{"formula": "amorphous SiO2 with 4.1 OH groups/nm²", "case": "C atom (in C12H33HfN4; bonded to 2 H, N and C; C-N 1.46 Å, C-C 1.53 Å; one of 3 alike) of reacted Hf(NEtMe)4 (turned into C12H33HfN4 (with H from the slab, on O)), surface coverage 0.69 nm⁻²", "xc": "r2SCAN ΔSCF on r2SCAN+rVV10 geometries", "remark": "not checked against measurements; one small patch, and a learned potential made the glass; the surface is metastable, as it has a lower form; other products may be lower", "C 1s BE shift from C with 2 H, N and C as bonded neighbors in TEMAH vapor [eV]": -0.63, "initial-state part of the C 1s shift (relative to C bonded to 2 H, N and C in gaseous Hf(NEtMe)4) [eV]": -0.02, "final-state (screening) part of the C 1s shift (relative to C bonded to 2 H, N and C in gaseous Hf(NEtMe)4) [eV]": -0.61}